With DFT (r2SCAN), we obtain for a Zn atom (bonded to 3 O and 1 H; to 4 O without the defect; 1.81 Å from the defect) at an O vacancy holding two H (charge +2; as one H on metal and a hydroxyl; the missing O was bonded to 1 In, 1 Ga and 1 Zn; nearest metals Ga at 1.6 Å, Zn at 2.0 Å, Zn at 3.0 Å, In at 3.0 Å and In at 3.6 Å) in low-density amorphous InGaZnO<sub>4</sub> (5.24 g/cm³) (remark: not checked against measurements; a learned potential made the glass; without the cell's charged background, about 0.2 eV higher per unit of positive charge; with the core hole its sign may differ) an initial-state Zn 1s binding-energy shift (relative to its element's mean in the defect-free film) of 0.66 eV and an initial-state Zn 1s binding-energy shift (relative to the same atom without the defect) of 0.90 eV.